DFT results

Compound	Space group	Method	Result
RbLaPuCl6	P-31c	r²SCAN+U	Pu 6d orbital occupancy per atom 1.0; DOS-weighted average of E − E$_{VBM}$ over occupied Pu 6d states -5.81 eV; Pu 5f orbital occupancy per atom 5.9; DOS-weighted average of E − E$_{VBM}$ over occupied Pu 5f states -0.36 eV; Cl 3p orbital occupancy per atom 5.4; DOS-weighted average of E − E$_{VBM}$ over occupied Cl 3p states -5.49 eV
K$_2$Cu$_3$InF$_{12}$ (potassium copper indium fluoride)	No. 12	r²SCAN	K 3p orbital occupancy per atom 6.0; mean energy of the filled potassium 3p states measured from the Fermi level -12.21 eV; Cu 3d orbital occupancy per atom 8.9; mean energy of the filled copper 3d states measured from the Fermi level -3.35 eV; In 5s orbital occupancy per atom 0.4; mean energy of the filled indium 5s states measured from the Fermi level -6.54 eV
BiPdScSe$_3$ (bismuth palladium scandium selenide)	No. 11	r²SCAN+rVV10	Bi 6s orbital occupancy per atom 1.9; DOS-weighted average of E − E$_{VBM}$ over occupied Bi 6s states -10.85 eV; Bi 6p orbital occupancy per atom 2.4; Pd 4d orbital occupancy per atom 9.2; DOS-weighted average of E − E$_{VBM}$ over occupied Pd 4d states -3.02 eV; Sc 3d orbital occupancy per atom 1.7
RaBAsO$_5$	No. 152	r²SCAN	O 2p orbital occupancy per atom 5.0; DOS-weighted average of E − E$_{VBM}$ over occupied O 2p states -2.67 eV